| Formula | System | Method | Remark | log10 of the ratio of the uptake rate on W(110) to that on SiO2 at 150 °C | log10 of the ratio of the uptake rate on W(110) to that on SiO2 at 250 °C | log10 of the ratio of the uptake rate on W(110) to that on SiO2 at 350 °C |
|---|---|---|---|---|---|---|
| bare tungsten(110) versus amorphous SiO2, OH coverage 4.1 nm⁻² | initial uptake of (cyclopentadienyl)tris(dimethylamido)hafnium after the inhibitor benzotriazole (100 Pa; a full layer wherever it stays), partial pressure of the precursor: 10 Pa | transition-state theory on optB88-vdW//r²SCAN+rVV10 (no better than guessing on published processes) | r2SCAN+rVV10 missed its lab check on sticking probabilities; first steps on ideal surfaces, not a film's selectivity; one patch of a glass that a learned potential made; the slab has a lower form; this approach missed its lab check on selectivity; uptake on SiO2 is rough; uptake on W(110) is rough | -8.3 | -8.7 | -8.3 |